{"compound": "NbBr2I2", "space_group": "Immm, no. 71", "method": "HLE17", "calculated widest gap near the Fermi level [eV]": 1.047, "calculated gap between filled and empty levels [eV]": 1.047}
{"compound": "Co-Pd-Zn compound CoPd6Zn", "space_group": "P4/mmm, no. 123", "system": "neutral missing Co atom, 32 atoms/cell", "method": "HSE06", "net spin moment of the cell [μB]": 14.2, "largest spin moment on one atom [μB]": 2.578}
{"compound": "VNi5", "space_group": "Cmmm", "system": "neutral Ni vacancy (site 2 of 3), 36-atom cell", "method": "r2SCAN", "mean outward shift of the defect site's first shell of neighbours [Å]": -0.020, "largest shift of a host atom [Å]": 0.041}
{"compound": "YGaN2", "space_group": "P3121", "method": "SOGGA", "volume [Å³/atom]": 13.5}
{"compound": "Ca2ZnGa6", "space_group": "C2/m", "system": "(110) surface, 5.0 Å film", "method": "r2SCAN", "remark": "doubtful", "density of states within about 0.2 eV of the Fermi level [states/eV per atom]": 0.360}
{"compound": "lithium silver bismuth chloride (LiAg2BiCl6)", "space_group": "R3, no. 146", "system": "neutral missing Ag atom (site 2 of 2), 30 atoms/cell", "method": "r²SCAN+D3(BJ)", "net spin moment of the cell [μB]": 1, "largest spin moment on one atom [μB]": 0.148}
{"compound": "InZnGeAs3", "space_group": "Cm, no. 8", "system": "(010) surface, thickness t = 8.2 Å", "method": "HSE06", "electron affinity [eV]": 4.24}
{"compound": "titanium sulfide (TiS3)", "space_group": "P21/m, no. 11", "system": "La substituting for Ti, substituted fraction x = 1/8", "method": "vdW-DF2", "remark": "doubtful: it includes the strain energy of another functional's geometry", "substitution energy [eV]": -0.79}
{"compound": "indium gallium aluminum antimonide (In2GaAl3Sb6)", "space_group": "Pm, no. 6", "system": "As substituting for Sb (site 4 of 6), substituted fraction x = 1/24", "method": "PBEsol", "substitution energy [eV]": -0.35}
{"compound": "gallium aluminum antimonide (Ga6AlSb7)", "space_group": "Cm, no. 8", "system": "neutral missing Ga atom (site 6 of 6), 42 atoms/cell", "method": "LDA", "remark": "doubtful: the moment doesn't fit the electron count, so bands are partly filled on this k-mesh", "calculated gap between filled and empty levels [eV]": 0.000}
{"compound": "Pb4S2SeTe", "space_group": "Pm, no. 6", "system": "Sb substituting for S (site 1 of 2), substituted fraction x = 1/8", "method": "r²SCAN+rVV10", "lattice constant a [Å]": 4.369, "lattice constant b [Å]": 4.390, "lattice constant c [Å]": 12.30, "mean distance from the doped site to its 6 nearest neighbours [Å]": 3.098, "change in volume per atom [%]": 0.291}
{"compound": "neodymium iridium germanide (NdIr2Ge2)", "space_group": "P4/nmm, no. 129", "method": "PBEsol", "density of states within about 0.2 eV of the Fermi level [states/eV per atom]": 2.579, "spin polarisation near the Fermi level [%]": 5.43, "largest spin moment on one atom [μB]": 0.187}
{"compound": "FeNi5", "space_group": "P4/mmm", "method": "EAM (force field)", "volume [Å³/atom]": 10.7}
{"compound": "hexagonal HfB2", "system": "Cr substituting for Hf, substituted fraction x = 1/8", "method": "PBEsol", "remark": "doubtful", "substitution energy [eV]": 3.07}
{"compound": "Mg2Pt5Au", "space_group": "Pbam", "system": "neutral Au-on-Pt antisite (site 2 of 3), 32-atom cell", "method": "LDA", "density of states within about 0.4 eV of the Fermi level [states/eV per atom]": 0.724}
{"compound": "yttrium silicide (Y3Si)", "space_group": "Pnma, no. 62", "system": "(010) surface, thickness t = 9.0 Å", "method": "PBEsol", "calculated band gap [eV]": 0.00}